| compound | symmetry | system | method | remark | theoretical VBM–CBM gap [eV] |
|---|---|---|---|---|---|
| Bi2CuInO6 | Pbca | - | HSE06+D3 | - | 1.38 |
| Bi<sub>5</sub>Au<sub>2</sub>S<sub>3</sub> | Cmmm | nonmagnetic calculation | r2SCAN+rVV10 | - | 0.00 |
| Ni7Fe22O40 | P-1 | - | r2SCAN+U | - | 1.83 |
| fluorite-type SrBr<sub>2</sub> | - | - | SCAN | - | 4.75 |
| Ca<sub>3</sub>LaAs<sub>3</sub> | P2<sub>1</sub>3 | - | DFT-r2SCAN | - | 1.45 |
| HoCCl<sub>6</sub> | P-31m | - | r2SCAN+rVV10 | 4f levels left out | 4.64 |
| Ti<sub>3</sub>N | P4<sub>2</sub>/mnm | - | DFT-r2SCAN | - | 0.00 |
| Cs2Ba3Bi4 | P21/c | - | r2SCAN+rVV10 | - | 0.57 |